First-principles data

HZO (space group Pc), complex of an oxygen-site vacancy and a scandium dopant on a hafnium site, polar orthorhombic phase, Hf and Zr in alternate (001) planes, charge 0, spin 1/2, on the O site with 2 Hf and 1 Zr at a mean 2.11 Å, about C1 symmetry, nucleus: Sc with 6 O at 2.11 to 2.29 Å, part of the defect, 3.91 Å from the atom with the most spin | DD-PBE0 on HSE06 geometries (remark: not checked against measurements) | nuclear quadrupole coupling constant of ⁴⁵Sc -24.7 MHz
hexagonal gallium nitride, complex of a gallium-site vacancy and a scandium dopant on a gallium site, charge 0, spin 3/2, about Cs symmetry, nucleus: Sc with 4 N at 1.99 to 2.11 Å, part of the defect, 4.63 Å from the atom with the most spin | HSE06 hybrid DFT (remark: not checked against measurements; the sign means little, as η is near 1) | nuclear quadrupole coupling constant of ⁴⁵Sc 13.2 MHz | EFG asymmetry parameter η 0.96
monoclinic hafnia, complex of a tantalum dopant on a hafnium site and a scandium dopant on a hafnium site, charge -1, spin 1/2, about C1 symmetry, nucleus: Sc with 7 O at 2.06 to 2.34 Å, part of the defect, 3.25 Å from the atom with the most spin | DD-PBE0 on HSE06 geometries (remark: not checked against measurements) | nuclear quadrupole coupling constant of ⁴⁵Sc -8.40 MHz
w-aluminum nitride, complex of a nitrogen-site vacancy and a scandium dopant on an aluminum site, charge 0, spin 1/2, about Cs symmetry, nucleus: Sc with 4 N at 2.08 to 2.88 Å, part of the defect and with the most spin | PBEsol on HSE06 geometries (remark: not checked against measurements) | nuclear quadrupole coupling constant of ⁴⁵Sc 25.5 MHz